DFT results

amorphous InGaZnO4, Ga atom (bonded to 4 O; to 5 O without the defect; 2.09 Å from the defect) at an O vacancy holding one H (charge +1; as H on metal; the missing O was bonded to 1 In, 1 Ga and 2 Zn; nearest metals Zn at 2.1 Å, Ga at 2.1 Å, In at 2.1 Å, Zn at 2.3 Å and Zn at 3.3 Å); LAK on r2SCAN geometries (remark: such values missed their lab check; a learned potential made the glass); ⁷¹Ga NMR quadrupolar coupling parameter C_Q: -22.8 MHz